Calculated properties

r2SCAN predicts that Ni2TiIn (space group P4/mmm) has a plasma frequency of 4.04 eV, a root-mean-square Fermi velocity of 4.30 ×10⁵ m/s, a ρ·λ of 14.5 ×10⁻¹⁶ Ω m², a minimum plasma frequency of 3.00 eV, an ω$_p$,max of 4.47 eV and a best-axis ρλ of 12.1 ×10⁻¹⁶ Ω m².